[DFT-PBEsol] PbMoSe4 (P-1): formation energy = -0.3 eV atom⁻¹
[rev-vdW-DF2] Ag2S3 (Immm): electronic DOS in a window of about ±0.2 eV centered on the Fermi energy = 0.447 states/eV per atom
[SevenNet-l3i5 (machine-learned potential)] Fe6N (P-31m): volume per atom = 11 Å3/atom
[DFT-r2SCAN] InGa5BSb7 (R3m): electronic DOS in a window of about ±0.4 eV centered on the Fermi energy = 0.049 states/eV per atom
[r2SCAN+rVV10] Mo3S4Se2 (Cm) (remark: doubtful): electron band mass = 0.61 m0
[DFT (LDA)] IrCuS4 (Cmmm): formation energy = -0.2 eV atom⁻¹
[DFT-HSE06] FePt2Ni (P4/mmm), -1.5% isotropic strain within the (001) plane: net spin moment = 1.4 Bohr magnetons per atom
[GW (G0W0 from r2SCAN)] ordered Na0.8Li0.2I (R-3m): calculated smallest valence-to-conduction band gap at the same k-point = 5.983 eV